{"formula": "freestanding rutile-type TiO2 (P42/mnm) nanosheet with (100) faces and a thickness of 10 cation layers", "case": "clean surface", "xc": "r²SCAN+rVV10", "remark": "not checked against measurements; these methods wrongly put other TiO2 phases below rutile", "energy relative to bulk rutile (P42/mnm) [meV per cation]": 197.5}